Calculated properties

| Crystal | Case | Method | Remark | Infrared intensity (per cell, field normal to the surface) [km/mol] |
|---|---|---|---|---|
| α-cristobalite SiO2(101) with a single-silanol density of 4.9 nm⁻² | band of the Si-Si stretch of Si bonded to three Cl and Si (mixed with the symmetric Si-Cl stretch of Cl bonded to Si; one mode per cell) at the reacting site after the step O-SiMe3* + Si2Cl6 → O-Si(SiCl3)Cl2* + SiMe3Cl (earlier: SiMe3(NMe2) binds at O-H and loses NMe2 as HNMe2; SiCl3 = trichlorosilyl), 1.6 nm² cell | rev-vdW-DF2 | not checked against measurements; the product may have lower forms | 6.7 |